First-principles data

Within RPBE, a ~7 Å melt-quenched TiO barrier between hcp Ru(0001) contacts (the lowest in energy of 3 small samples, listed from the bottom up, close-packed rows parallel) (remark: the same calculation in r2SCAN missed its lab check; a learned potential made the glass) is found to have a rigid work of separation (at the weakest rigid cut) of 3.27 J/m², a relaxed work of separation (at the weakest rigid cut) of 1.43 J/m², a rigid work of separation (between the lower Ru and the TiO) of 4.80 J/m² and a rigid work of separation (between the TiO and the upper Ru) of 4.94 J/m².